First-principles data

At the r2SCAN with spin–orbit coupling level, Hf4Co in I4/m shows an orbital moment μ_L of Hf for spins parallel to [1 0.89 0] of -0.003 μ_B and an orbital moment μ_L of Co for spins parallel to [1 0.89 0] of 0.072 μ_B.

According to r2SCAN with spin–orbit coupling, ordered Hf0.5Zr0.5Fe in P4/mmm, tetragonal has an iron orbital moment m_orb for S ∥ a of 0.015 μ_B.

According to r2SCAN with spin–orbit coupling, FeAsSe in Pmn21 has a Fe orbital moment for magnetization along the c axis of 0.030 μ_B and an iron orbital moment m_orb for S ∥ a of 0.027 μ_B.

At the r2SCAN with spin–orbit coupling level, SnSrBa2N in P4/mmm, tetragonal shows a Sn orbital moment for magnetization along the c axis of 0.017 μ_B, a N orbital moment for magnetization along the c axis of -0.016 μ_B, a barium orbital moment m_orb for S ∥ a of -0.003 μ_B and a tin orbital moment m_orb for S ∥ a of 0.048 μ_B.

At the r2SCAN with spin–orbit coupling level, Ga2PdRh4Fe in P4/mmm, tetragonal shows a Fe orbital moment for magnetization along the c axis of 0.058 μ_B, a Rh orbital moment for magnetization along the c axis of 0.029 μ_B, an iron orbital moment m_orb for S ∥ a of 0.056 μ_B, a rhodium orbital moment m_orb for S ∥ a of 0.036 μ_B and a palladium orbital moment m_orb for S ∥ a of 0.028 μ_B.

According to r2SCAN with spin–orbit coupling, MnTi3N in Cmcm, orthorhombic has an orbital moment μ_L of Mn for spins parallel to [1 0.35 0] of 0.007 μ_B and an orbital moment μ_L of Mn for spins parallel to [1 −0.21 0] of 0.009 μ_B.

According to r2SCAN with spin–orbit coupling, NiCo3Y2 in R-3m, rhombohedral has an yttrium orbital moment m_orb for S ∥ a of -0.010 μ_B and a nickel orbital moment m_orb for S ∥ a of 0.016 μ_B.

At the r2SCAN with spin–orbit coupling level, Mn3NiRh4 in Pmmm shows a Ni orbital moment for magnetization along the c axis of 0.036 μ_B.

According to r2SCAN with spin–orbit coupling, Ga2ZnRu4Sc in P4/mmm, tetragonal has a Ru orbital moment for magnetization along the c axis of 0.054 μ_B and a ruthenium orbital moment m_orb for S ∥ a of 0.056 μ_B.

At the r2SCAN with spin–orbit coupling level, Cr3InMn2Se8 in R-3m, rhombohedral shows a Mn orbital moment for magnetization along the c axis of 0.012 μ_B, a manganese orbital moment m_orb for S ∥ a of 0.012 μ_B and a chromium orbital moment m_orb for S ∥ a of -0.003 μ_B.

According to r2SCAN with spin–orbit coupling, VMnMg6O8 in P4/mmm, tetragonal has a m_orb(Mn) for M ∥ [110] of 0.003 μ_B and a Mn orbital moment for magnetization along the c axis of 0.004 μ_B.

According to r2SCAN with spin–orbit coupling, PtIrFeNb in I-4m2, tetragonal has an iridium orbital moment m_orb for S ∥ a of 0.036 μ_B and a platinum orbital moment m_orb for S ∥ a of 0.016 μ_B.

According to r2SCAN with spin–orbit coupling, HfZr4Co5 in P4/mmm has a Hf orbital moment for magnetization along the c axis of -0.020 μ_B and a hafnium orbital moment m_orb for S ∥ a of -0.014 μ_B.

At the r2SCAN with spin–orbit coupling level, Rb4RhO4 in I4/m shows an orbital moment μ_L of Rh for spins parallel to [0.01 0 1] of -0.003 μ_B, an orbital moment μ_L of O for spins parallel to [0.01 0 1] of 0.010 μ_B, an orbital moment μ_L of Rh for spins parallel to [0.39 1 0] of 0.087 μ_B and an orbital moment μ_L of O for spins parallel to [0.39 1 0] of 0.001 μ_B.

According to r2SCAN with spin–orbit coupling, Ir2MnLa2 in Immm, orthorhombic has an orbital moment μ_L of Mn for spins parallel to [0.77 1 0] of 0.025 μ_B and an orbital moment μ_L of Ir for spins parallel to [0.77 1 0] of 0.011 μ_B.

At the r2SCAN with spin–orbit coupling level, Ga2Ru3Mn in Cmmm, orthorhombic shows a m_orb(Mn) for M ∥ b of 0.022 μ_B and a manganese orbital moment m_orb for S ∥ a of 0.027 μ_B.

According to r2SCAN with spin–orbit coupling, FePd5Au6 in Immm has an iron orbital moment m_orb for S ∥ a of 0.006 μ_B and a m_orb(Fe) for M ∥ b of 0.052 μ_B.

According to r2SCAN with spin–orbit coupling, RuCoTaSc in P4mm, tetragonal has a Ta orbital moment for magnetization along the c axis of 0.009 μ_B, a scandium orbital moment m_orb for S ∥ a of -0.010 μ_B and a tantalum orbital moment m_orb for S ∥ a of 0.023 μ_B.

According to r2SCAN with spin–orbit coupling, CaLa2Ni6Pt3 in R-3m has a Ca orbital moment for magnetization along the c axis of -0.002 μ_B, a La orbital moment for magnetization along the c axis of -0.006 μ_B, a calcium orbital moment m_orb for S ∥ a of 0.000 μ_B, a lanthanum orbital moment m_orb for S ∥ a of -0.008 μ_B and a nickel orbital moment m_orb for S ∥ a of 0.014 μ_B.

At the r2SCAN with spin–orbit coupling level, dichromium carbide (Cr2C) in P-31m, trigonal shows an orbital moment μ_L of Cr for spins parallel to [1 1 0.63] of -0.007 μ_B and an orbital moment μ_L of Cr for spins parallel to [−0.53 −0.53 1] of -0.009 μ_B.

According to r2SCAN with spin–orbit coupling, Cr2TiO4 in I41/amd has a chromium orbital moment m_orb for S ∥ a of -0.012 μ_B.

At the r2SCAN with spin–orbit coupling level, Ag2FeY5 in Pbam, orthorhombic shows a Fe orbital moment for magnetization along the c axis of 0.042 μ_B and an iron orbital moment m_orb for S ∥ a of 0.038 μ_B.

At the r2SCAN with spin–orbit coupling level, ordered CoSb0.5As0.5 in Pmmn, orthorhombic shows a m_orb(Co) for M ∥ [104] of 0.050 μ_B and an orbital moment μ_L of Co for spins parallel to [1 0 −0.08] of 0.043 μ_B.

At the r2SCAN with spin–orbit coupling level, NbFe2Pd in P4/mmm shows a Fe orbital moment for magnetization along the c axis of 0.055 μ_B and an iron orbital moment m_orb for S ∥ a of 0.048 μ_B.